CHF3 (P63), at 3 GPa by DFT (LDA) (remark: doubtful) => hole effective mass (harmonic mean over directions) 5.293 m_0